Computed values

Calculations on the (100) surface of C54 TiSi2 (Fddd) (6.0 Å film) with DFT (PBEsol) yield a work function of 4.01 eV. Experiment gives TiSi2 (Fddd) a work function of 3.95 eV.
With DFT (PBE), we obtain for TaMo<sub>3</sub>S<sub>5</sub>Se<sub>3</sub> (Pm) a density of states within about 0.4 eV of the Fermi level of 0.228 states/eV per atom.
Calculations on β-Ge<sub>3</sub>N<sub>4</sub> with HSE06@PBE yield a calculated smallest direct gap of 3.139 eV.
With DFT (PBEsol), we obtain for the (100) face of GaNbO<sub>4</sub> (C2/m) (17.9 Å slab) a mean distance to the nearest neighbour of 1.890 Å, a distance between the film's outermost nuclei of 16.47 Å and a shortest distance between two atoms of 1.779 Å.
With DFT (PBE), we obtain for cubic K2PtBr6 (Fm-3m) a formation energy of -1.10 eV per atom. Measurements on it find a formation enthalpy of -1021.3 kJ/mol (298 K).
With DFT (PBE), we obtain for the neutral potassium vacancy in ordered Cs<sub>0.25</sub>K<sub>0.75</sub>Cl (Pm-3m) (32 atoms per supercell) a mean outward shift of the defect site's first shell of neighbours of 0.220 Å and a largest shift of a host atom of 0.225 Å.
Calculations on the (010) face of ordered Ga<sub>0.5</sub>Al<sub>0.5</sub>As (Cm) (6.0 Å slab) with HSE06@PBE yield an electron affinity of 4.19 eV.
With DFT (PBEsol), we obtain for a free-standing 2D crystal of Zr<sub>2</sub>Sn<sub>2</sub>S<sub>4</sub>Te<sub>3</sub>Se (remark: doubtful) a work function of 5.44 eV.
Calculations on the (11-20) surface of Hg2STe (R3m) (4.3 Å film) with DFT (PBE) yield an electron affinity of 3.90 eV.
Calculations on LiGaSSe (Pmn2<sub>1</sub>) with DFT (PBE) yield a hole mass (harmonic mean over directions) of 0.803 m_e.
Calculations on TeSe<sub>2</sub> (C2) with PET-MAD-S 1.6 (machine-learned potential) (remark: doubtful: it relaxed to a cell whose proportions differ from the given one's by over 8%) yield a volume of 31.1 Å³ per atom.
Calculations on the (010) face of In<sub>2</sub>AlSb<sub>2</sub>As (Imm2) (19.9 Å slab) with DFT (PBE) yield an electron affinity of 3.99 eV.
Calculations on the neutral oxygen vacancy (next to 1 Mg and 3 Zn) in MgCdZn<sub>2</sub>O<sub>4</sub> (P3m1) (32 atoms per supercell) with PBEsol+D3(BJ) yield a calculated gap between filled and empty levels of 0.000 eV.
With DFT (PBEsol), we obtain for MnVAlB<sub>2</sub> (C2/m) a volume of 9.4 Å³ per atom.
With DFT (PBEsol), we obtain for GeWO<sub>5</sub> (Pmma) a volume of 12.1 Å³ per atom.
Calculations on an indium substitutional on cadmium in hexagonal CdS (substitution level 1/18) with DFT-LDA (remark: doubtful: it includes the strain energy of another functional's geometry) yield a substitution energy of 0.79 eV.
Calculations on neutral bismuth on the antimony site (next to 3 Sb and 3 Te) in Ge<sub>2</sub>BiSb<sub>3</sub>Te<sub>8</sub> (P1) (28 atoms per supercell) with DFT (PBEsol) yield a mean outward shift of the defect site's first shell of neighbours of 0.056 Å and a largest shift of a host atom of 0.145 Å.
With Stillinger-Weber (force field), we obtain for Cd<sub>3</sub>SSe<sub>2</sub> (Imm2) a volume of 26.7 Å³ per atom.
With DFT (PBE), we obtain for Cl substituting for Se in a sheet of Ga2SeS (1 in 8) a height between the outermost atoms of 4.953 Å.
Calculations on S substituting for N (site 1 of 7) in Hf7ZrCN7 (P1) (1 in 14) with PET-OMat-S (machine-learned potential) yield a substitution energy of 2.20 eV.
Calculations on NbWSSe<sub>3</sub> (P3m1) with optB86b-vdW (remark: doubtful) yield a density of states within about 0.4 eV of the Fermi level of 0.414 states/eV per atom.
With PET-MAD-S 1.6 (machine-learned potential), we obtain for Zr5AlSn3 (P63/mcm) a formation energy of -0.67 eV per atom.
With DFT (PBEsol), we obtain for a neutral O vacancy in Na3OCl (Pm-3m) (35-atom cell, from the pure elements) a formation energy of 4.78 eV.
Calculations on LaRu<sub>2</sub>P<sub>2</sub> (I4/mmm) with DFT (PBEsol) yield a density of states within about 0.4 eV of the Fermi level of 0.506 states/eV per atom.